DFT results

According to DD-PBE0 on HSE06 geometries, Pt on Si's site next to interstitial C in diamond cubic Si in Fd-3m (charge +1, spin 1/2, about Cs symmetry, nucleus: Si with 1 C at 1.84 Å, 3 Si at 2.33 to 2.44 Å and 1 Pt at 2.68 Å, 1.84 Å from the atom with the most spin) (remark: the isotropic part lacks core polarization) has an isotropic HFCC of ²⁹Si of 22.3 MHz and an anisotropic part b of the silicon-29 hyperfine interaction (where A∥ = a + 2b) of 0.69 MHz.

At the HSE level, Al on Si's site next to interstitial H in 4H-SiC in P63mc (4H polytype, charge -1, spin 1/2, on the quasi-cubic site of Si, about Cs symmetry, nucleus: Si with 4 C at 1.85 to 1.90 Å, 3.89 Å from the atom with the most spin, mean of 2 alike) (remark: this charge is never the stable one; the isotropic part lacks core polarization) shows an isotropic HFCC of ²⁹Si of -40.6 MHz and an anisotropic part b of the silicon-29 hyperfine interaction (where A∥ = a + 2b) of -4.47 MHz.